First-principles data

Calculations on arsenic on the oxygen site (As_O) in monoclinic zirconia (charge +2, spin 1/2, on the O site with 3 Zr at a mean 2.09 Å, about C1 symmetry, nucleus: Zr with 6 O at 2.05 to 2.21 Å and 1 As at 2.58 Å, 2.58 Å from the atom with the most spin) with HSE06 hybrid DFT (remark: this charge is never the stable one; the isotropic part is numerically unsure by about 3 MHz; the isotropic part lacks core polarization) yield an isotropic hyperfine parameter a for zirconium-91 of -6.85 MHz.